## V_O–F complex near the a-ZrO2/a-Al2O3 interface, distance from interface 1 into the amorphous Al2O3: 0.9 Å
r2SCAN results
remark: one site in one model; shallow levels aren't counted
stable charge with the Fermi level at the VBM of amorphous ZrO2: 1 e
stable charge with the Fermi level at the CBM of amorphous ZrO2: 0.00 e